Compound; Symmetry; Case; Method; Remark; Total magnetic moment per cell [μ_B]; Largest single-site spin moment (m_max) [μ_B]
Ga4TeSe2S; P3m1, no. 156; neutral Ga_S, 32-atom cell; RPBE; doubtful: the moment doesn't fit the electron count, so bands are partly filled on this k-mesh; 0.823; 0.110
Na3Sb; Cmcm, no. 63; neutral V_Sb, under -1.2% of biaxial strain in the (11-20) plane, 32-atom cell; PBE; doubtful: the moment doesn't fit the electron count, so bands are partly filled on this k-mesh; 0.739; 0.101
Cu2InGaO4; P-3m1, no. 164; Pb_Ga, 1 in 4; PBE+U+D3(BJ); doubtful; 0.124; 0.023
sodalite-type Ca4Al6O13; -; N_O (3-fold site), 7.69% N; PBEsol; -; 1; 0.570
W3MoSe6Te2; Pmm2; Sb substituting for Te, 1 in 4; PBE+D3(BJ); doubtful: the moment doesn't fit the electron count, so bands are partly filled on this k-mesh; 0.602; 0.075
Ti5SiN8; I-4, no. 82; neutral Li_i, 28-atom cell; HSE06; doubtful; 0.000; 0.000
As2Se3; -; neutral V_As (3-fold site) in a sheet, 30-atom cell; PBE; doubtful; 0.456; 0.118
epsilon-GaSe; -; neutral F_i, 32-atom cell; PBE+D3(BJ); doubtful; 0.205; 0.016